DFT results

| Crystal | Symmetry | System | Theory | Result |
|---|---|---|---|---|
| Mg2SSe | R-3m, no. 166 | +0.5% (0001) biaxial strain | GW (G0W0 from PBE) | calculated E_gap 3.3 eV |
| Au2Ag3 | Immm | - | TM | atomic volume 17 A^3/atom |